Simulation summary

dizirconium silicide (I4/mcm), (101) facet, film thickness 4.1 Å by PBEsol → mean nearest-neighbour distance 2.679 angstrom, extent of the slab's atomic coordinates along the surface normal 2.582 angstrom, smallest interatomic separation 2.561 angstrom
Co2ZrSi2 (I4/mmm), (100) facet, film thickness 3.7 Å by PBEsol → mean nearest-neighbour distance 2.302 angstrom, extent of the slab's atomic coordinates along the surface normal 2.441 angstrom, smallest interatomic separation 2.205 angstrom
B2 ruthenium monosilicide, (110) facet, film thickness 6.2 Å by PBE → mean nearest-neighbour distance 2.505 angstrom, extent of the slab's atomic coordinates along the surface normal 4.187 angstrom, smallest interatomic separation 2.465 angstrom
ZrVS2Se2 (Pm), two-dimensional crystal, 1 monolayer by PBE+D3(BJ) → mean nearest-neighbour distance 2.462 angstrom, out-of-plane distance between the outermost atoms 3.137 angstrom, cell parameter a 3.489 angstrom, lattice parameter b 6.042 angstrom